| Formula | Space group | Case | Theory | Average volume per atom [Å³/atom] |
|---|---|---|---|---|
| Mg8S7Se | P3m1 | - | DFT (PBEsol) | 22.9 |
| Y3Sc4N7 | C2/m | C2/m order with 52% unlike pairs | DFT (PBE) | 12.9 |
| Ba<sub>3</sub>ZrHf<sub>2</sub>O<sub>9</sub> | P4/mmm, tetragonal | - | DFT-LDA | 14.1 |
| Ga<sub>4</sub>AsSb<sub>3</sub> | Cm, monoclinic | - | MACE-MPA-0 (machine-learned potential) | 28.3 |
| GeSi<sub>3</sub>O<sub>8</sub> | C2/m, monoclinic | - | DFT (PBE) | 8.4 |
| BaCaPb<sub>2</sub>O<sub>6</sub> | P4/mmm, tetragonal | - | SevenNet-l3i5 (machine-learned potential) | 15.9 |
| Hg<sub>2</sub>Sb<sub>2</sub>O<sub>5</sub> | P-3m1, trigonal | - | rev-vdW-DF2 | 15.2 |
| Pb<sub>2</sub>HfTiO<sub>6</sub> | P4mm, tetragonal | +1% (001) biaxial strain | DFT (PBEsol) | 13.4 |